DFT results

The recoil ejection of MoN from the surface of clean Mo(110) + 1.2 N/nm² (MoN with its shared ligands kicked outward normal to the surface, its Mo bonded to 10 surface Mo atoms and its N atoms making 3 bonds to surface Mo, Mo 1.10 Å under the uppermost atom, 0.84 nm², 0 K, one run at 9.319 eV recoil, fragment being the kicked atoms carrying any ligands that held on, minus any that split away) was studied in r2SCAN molecular dynamics, where its magnetic moment within the departing fragment's atomic spheres (at 14.29 fs) equals 0.00 μB, its magnetic moment within the departing fragment's atomic spheres (at 28.73 fs) equals 1.95 μB, its magnetic moment within the departing fragment's atomic spheres (at 46.93 fs) equals 2.97 μB, its magnetic moment within the departing fragment's atomic spheres (at 63.65 fs) equals 2.91 μB, its magnetic moment within the departing fragment's atomic spheres (at 83.3 fs) equals 3.18 μB and its magnetic moment within the departing fragment's atomic spheres (at 114.18 fs) equals 4.34 μB.